Calculated properties

Crystal  Space group  Case  Functional  Remark  Result  experiment
MnBi2Se4  -  sheet  SCAN  -  largest atomic spin magnetic moment 4.394 μB  -
Cu2NiCrF7  Imma  -  PBE+U  -  largest atomic spin magnetic moment 2.970 μB  -
orthorhombic CrLaO3  -  -  PBE0  not the ground state  largest atomic spin magnetic moment 2.448 μB  ordered moment 2.45 μB (for Cr, 4.2 K)
tetragonal MnNi  No. 123  +1.5% [001] uniaxial strain, lateral dimensions fixed  DFT (PBE)  -  largest atomic spin magnetic moment 2.827 μB  -
monoclinic Fe2Li5O12V5  No. 5  -  PBE+U  -  largest atomic spin magnetic moment 3.710 μB  -
Na2Fe3PdO6  R-3m  -  PBE+U  -  largest atomic spin magnetic moment 3.730 μB  -
Li4CrF7  F-43m  -  PBE+U  -  largest atomic spin magnetic moment 2.920 μB  -
tetragonal CuF8Na4Ni  No. 140  -  PBE+U  -  largest atomic spin magnetic moment 1.850 μB  -
sarcopside-type Ni3P2O8  P21/c  -  LDA+U  -  largest atomic spin magnetic moment 1.726 μB  -
Se3TeV2  -  freestanding sheet, -2.4% in-plane biaxial strain  DFT (PBE)  -  largest atomic spin magnetic moment 0.892 μB; E(ε) − E(0) 10.96 meV atom⁻¹; mean normal membrane stress (tension positive) -2.132 N/m  -
monoclinic CrCuO6V2  No. 5  -  PBE+U  -  largest atomic spin magnetic moment 2.940 μB  -
monoclinic CdMnSe2  No. 12  (010)-plane biaxial strain: -1%  DFT (PBEsol)  -  largest atomic spin magnetic moment 4.119 μB; E(ε) − E(0) 1.456 meV atom⁻¹; mean in-plane stress σ∥ (positive = tensile) -1.071 GPa  -
rhombohedral CoNiO6Sr3  No. 167  -  PBE+U  -  largest atomic spin magnetic moment 1.770 μB  -
orthorhombic Ba2Ni3O7Y  No. 47  -  DFT (r2SCAN)  -  largest atomic spin magnetic moment 1.500 μB  -
trigonal Nb2Ni3O9Zn  No. 158  -  DFT (r2SCAN)  -  largest atomic spin magnetic moment 1.670 μB  -
tetragonal CoCsF5Rb2  No. 127  -  PBE+U  -  largest atomic spin magnetic moment 2.730 μB  -
orthorhombic Br2Cr2IP  No. 25  -  hybrid DFT (HSE06)  -  largest atomic spin magnetic moment 3.511 μB  -
tetragonal O7RuSr3Ti  No. 107  -  r2SCAN+rVV10  doubtful  largest atomic spin magnetic moment 1.413 μB  -
CaMnTe2  C2/m  -  HSE03  -  largest atomic spin magnetic moment 4.483 μB  -
orthorhombic NiO3V  No. 63  -  DFT (r2SCAN)  -  largest atomic spin magnetic moment 1.652 μB  -
monoclinic GeMnNa2O4  No. 7  -  DFT (r2SCAN)  -  largest atomic spin magnetic moment 4.470 μB  -
hexagonal Mn2SSe  No. 187  +2% strain applied along the [1-100] axis  HSE03  -  largest atomic spin magnetic moment 4.286 μB  -
cubic O3VY  No. 221  -  DFT (r2SCAN)  doubtful  largest atomic spin magnetic moment 1.688 μB  O3VY (phase not stated): ordered moment 1 μB (for V, C-type phase between 77 and 116 K, noncollinear, neutron scattering)
Bi2Mn2Al2O9  Pbam  -  DFT (r2SCAN)  -  largest atomic spin magnetic moment 3.700 μB  -